DFT results

Mg2Mo3O8 (P63mc) by r2SCAN+U -> bulk modulus 179 GPa
Cs2Cu2ZrS4 (C222) by r2SCAN+rVV10 -> bulk modulus 36 GPa